First-principles data

GGA-PBEsol predicts that SnGeSb2Te5 (space group Cm) (under biaxial strain of +1% in the (010) plane) has a total energy per atom referenced to zero strain of 1.619 meV atom⁻¹ and a mean biaxial stress (tension positive) of 0.787 GPa. r²SCAN gives Sr2HfNbO6 (space group P4/mmm) a volume per atom of 13.6 Å^3/atom. r²SCAN predicts that SnSiGeO6 (space group P1) (under biaxial strain of -1.5% in the (001) plane) has a volume per atom of 14.0 Å^3/atom. SevenNet-l3i5 (machine-learned potential) gives TiMo (space group Pm-3m) a volume per atom of 15.9 Å^3/atom. WC predicts that Co2Pt2PdNi (space group C2/m) (under biaxial strain of +1% in the (001) plane) has a computed E_gap of 0.00 eV. PET-OMat-S (machine-learned potential) gives 6H-SiC (starting from P63mc structure 2) an E − E(P63mc, form 1) of 0.69 meV atom⁻¹. GGA-PBE gives TaNbC (space group P-3m1) (under biaxial strain of -0.75% in the (11-20) plane) a total energy per atom referenced to zero strain of 2.152 meV atom⁻¹ and a mean biaxial stress (tension positive) of -3.438 GPa. PET-MAD-S 1.6 (machine-learned potential) gives Ga2Al2P3As (space group Pm) (+1.2% uniaxial strain along [100]) a volume per atom of 21.1 Å^3/atom. LAK gives YScTaNbO8 (space group P2) (-3.6% uniaxial strain along [001], other dimensions held) a computed E_gap of 4.26 eV. MS2 predicts that SbGaB2N4 (space group Amm2) has a computed E_gap of 0.00 eV. GGA-PBE gives AuAgTl6 (space group R-3m) (remark: doubtful) an average DOS within approximately ±0.2 eV of the Fermi level of 0.446 states/eV per atom. GGA-PBE gives Li2Hg2Sn2Sb3As (space group Fmm2) a theoretical density of 6.182 g/cm^3, a mean distance to the closest neighbouring atom of 2.781 Å, a unit cell dimension a of 9.119 Å, a length of lattice vector b of 10.47 Å, a cell length c of 12.30 Å and an avg. NN distance at the Hg site (6 neighbors) of 2.959 Å.